B2NP [Pmn21] by DFT-PBEsol → transverse sound velocity v_t of the polycrystalline aggregate 7.944 km/s, Debye temperature derived from elastic moduli 1271 K